nitrided SiO2 on (001) silicon, added F atom (bonded to 1 Si at 1.61 Å; 0.7 Å into the amorphous SiO2 from the interface) at a Si dangling bond (backed by three Si, a model of the Pb1 centre) with added F (charge 0; at the interface) in a stack by HSE06 (remark: one small model of the interface) -> IAO-derived net atomic charge q(F) in the ground state -0.54 e